Calculated properties

## CaAl9ZrO15(BO3) (P63/m), (10-10) surface, ending in 2 O over O and 3 O
r²SCAN results
outward displacement of the outermost O atoms relative to the slab centre: -0.15 angstrom

## (0001) C2 Cr1 Sc1 surface (P6$_3$/mmc, hexagonal), outermost layer a half layer of Sc, subsurface C
r²SCAN results
outward displacement of the outermost Sc atoms relative to the slab centre: 0.00 angstrom

## θ-Ni2Si (P63/mmc), (0001) surface, ending in half a plane of Ni over NiSi
r²SCAN results
outward displacement of the outermost Ni atoms relative to the slab centre: -0.25 angstrom

## (010) Nb2 S11 Tl4 surface (P-1, triclinic), outermost layer S, subsurface Tl, S, S, S, Nb and S
r2SCAN+rVV10 results
outward displacement of the outermost S atoms relative to the slab centre: -0.01 angstrom

## UTeS (Pnma), (101) surface, ending in Te over U
r²SCAN results
outward displacement of the outermost Te atoms relative to the slab centre: 0.24 angstrom

## (011) Al1 Be1 Na3 O8 Si2 surface (P2$_1$2$_1$2, orthorhombic), outermost layer 2 O, subsurface Be
r²SCAN results
outward displacement of the outermost O atoms relative to the slab centre: -0.11 angstrom

## (21-31) As1 Te3 V3 surface (P6$_3$/m, hexagonal), outermost layer V, subsurface Te
r²SCAN results
outward displacement of the outermost V atoms relative to the slab centre: -1.88 angstrom

## (100) In2 Pb1 S4 surface (Pnma, orthorhombic), outermost layer Pb, subsurface S
r²SCAN results
outward displacement of the outermost Pb atoms relative to the slab centre: 0.34 angstrom